Simulation summary

C2F4 (tetrafluoroethene) (space group P2_1/c, No. 14) (P = 2 GPa) was studied in SG4, where its computed E_g equals 5.2 eV.